Calculated properties

We ran r2SCAN + spin-orbit coupling on RaIn2Po4 (space group I422) and found that its r2SCAN-calculated gap including spin-orbit effects is 0.06 eV.

When cubic La3As5O12 (space group I-43m, #217) is calculated with r2SCAN + spin-orbit coupling, the r2SCAN-calculated gap including spin-orbit effects is 3.34 eV.

We ran r2SCAN + spin-orbit coupling on monoclinic Rb2GeCl4F2 (space group C2/m, #12) and found that its r2SCAN-calculated gap including spin-orbit effects is 3.57 eV.

We ran r2SCAN + spin-orbit coupling on orthorhombic FeAs4 (space group C222_1, #20) and found that its r2SCAN-calculated gap including spin-orbit effects is 0.54 eV.

We ran r2SCAN + spin-orbit coupling on monoclinic C14H9BrN4O (space group C2/m, #12) and found that its r2SCAN-calculated gap including spin-orbit effects is 2.94 eV.

When monoclinic C3H8N4O2S (space group P2_1/c, #14) is calculated with r2SCAN + spin-orbit coupling, the r2SCAN-calculated gap including spin-orbit effects is 3.59 eV.

We ran r2SCAN + spin-orbit coupling on monoclinic C8H5BrCl3N3 (space group P2_1/m, #11) and found that its r2SCAN-calculated gap including spin-orbit effects is 2.44 eV.

When monoclinic Ba3MoO6 (space group C2/m, #12) is calculated with r2SCAN + spin-orbit coupling, the r2SCAN-calculated gap including spin-orbit effects is 2.35 eV.

When trigonal HgO (space group P3_221, #154) is calculated with r2SCAN + spin-orbit coupling, the r2SCAN-calculated gap including spin-orbit effects is 1.56 eV. In experiments on HgO (montroydite, Pnma), the band gap is 1.9 eV.

When orthorhombic CsK2InP2 (space group Ibam, #72) is calculated with r2SCAN + spin-orbit coupling, the r2SCAN-calculated gap including spin-orbit effects is 1.07 eV.

When RbTl2I3 (space group I4/mmm) is calculated with r2SCAN + spin-orbit coupling, the r2SCAN-calculated gap including spin-orbit effects is 2.44 eV.

When rhombohedral Mg3ZnCl8 (space group R-3m, #166) is calculated with r2SCAN + spin-orbit coupling, the r2SCAN-calculated gap including spin-orbit effects is 5.00 eV.

We ran r2SCAN + spin-orbit coupling on monoclinic C15H15FN2OS (space group Cc, #9) and found that its r2SCAN-calculated gap including spin-orbit effects is 2.60 eV.

When rhombohedral Na2TiPoO6 (space group R3, #146) is calculated with r2SCAN + spin-orbit coupling, the r2SCAN-calculated gap including spin-orbit effects is 1.92 eV.

We ran r2SCAN + spin-orbit coupling on SrThP2S8 (space group P42/mbc) and found that its r2SCAN-calculated gap including spin-orbit effects is 2.67 eV.

When trigonal BiCdNpO6 (space group P-31c, #163) is calculated with r2SCAN + spin-orbit coupling, the r2SCAN-calculated gap including spin-orbit effects is 0.37 eV.

We ran r2SCAN + spin-orbit coupling on RbKVSe2S (space group C2/m) and found that its r2SCAN-calculated gap including spin-orbit effects is 0.82 eV.

We ran r2SCAN + spin-orbit coupling on orthorhombic Zr2BrCl5 (space group Amm2, #38) and found that its r2SCAN-calculated gap including spin-orbit effects is 0.47 eV.

We ran r2SCAN + spin-orbit coupling on monoclinic BiPaS4 (space group P2/m, #10) and found that its r2SCAN-calculated gap including spin-orbit effects is 1.58 eV.

We ran r2SCAN + spin-orbit coupling on PbUZrO6 (space group P-31c) and found that its r2SCAN-calculated gap including spin-orbit effects is 1.63 eV.

When rhombohedral Ca2YSbO6 (space group R-3, #148) is calculated with r2SCAN + spin-orbit coupling, the r2SCAN-calculated gap including spin-orbit effects is 4.79 eV.

We ran r2SCAN + spin-orbit coupling on monoclinic LaY3N4 (space group P2/c, #13) and found that its r2SCAN-calculated gap including spin-orbit effects is 0.58 eV.

We ran r2SCAN + spin-orbit coupling on orthorhombic SrBi2S4 (space group Cmcm, #63) and found that its r2SCAN-calculated gap including spin-orbit effects is 0.53 eV.

When trigonal K3AgNp2O9 (space group P-3m1, #164) is calculated with r2SCAN + spin-orbit coupling, the r2SCAN-calculated gap including spin-orbit effects is 0.11 eV.

When tetragonal AlAs (space group P4_2/mnm, #136) is calculated with r2SCAN + spin-orbit coupling, the r2SCAN-calculated gap including spin-orbit effects is 1.73 eV. When AlAs (zincblende, F-43m) is measured, the band gap is 2.23 eV (0 K).

We ran r2SCAN + spin-orbit coupling on tetragonal La2CdO2S2 (space group P4_2/nmc, #137) and found that its r2SCAN-calculated gap including spin-orbit effects is 2.88 eV.

When monoclinic CdZn2F6 (space group C2/m, #12) is calculated with r2SCAN + spin-orbit coupling, the r2SCAN-calculated gap including spin-orbit effects is 3.78 eV.

We ran r2SCAN + spin-orbit coupling on monoclinic C14H14FeO7 (space group P2_1, #4) and found that its r2SCAN-calculated gap including spin-orbit effects is 3.52 eV.

We ran r2SCAN + spin-orbit coupling on monoclinic Ca4LuO(BO3)3 (space group Cm, #8) and found that its r2SCAN-calculated gap including spin-orbit effects is 5.12 eV.

When AgAs2Br (space group P3m1) is calculated with r2SCAN + spin-orbit coupling, the r2SCAN-calculated gap including spin-orbit effects is 0.68 eV.

When monoclinic SrZn2Br6 (space group C2/c, #15) is calculated with r2SCAN + spin-orbit coupling, the r2SCAN-calculated gap including spin-orbit effects is 3.93 eV.

When orthorhombic K2AgZnBr5 (space group Cmc2_1, #36) is calculated with r2SCAN + spin-orbit coupling, the r2SCAN-calculated gap including spin-orbit effects is 2.54 eV.